Simulation summary

With WC, we obtain for NbMn2Fe [P4/mmm] (on the lattice of NbRu2Fe) a density of states within about 0.2 eV of the Fermi level of 1.412 states/eV per atom, a mean Fermi velocity of 2.372 10⁵ m/s, a spin polarisation near the Fermi level of 19.57 % and a largest spin moment on one atom of 2.248 μB.

With MACE-MPA-0 (machine-learned potential), we obtain for BaTaCoO6 [P312] (remark: without LO-TO splitting) a highest zone-center phonon frequency of 661 cm⁻¹.

Calculations on LiSmAu2P2 [P-3m1] with PET-OMat-S (machine-learned potential) yield a bulk modulus of 64 GPa.

Calculations on Li2CuCl3 [I4/mmm] with SCAN yield a mean electron effective mass of 0.42 electron masses.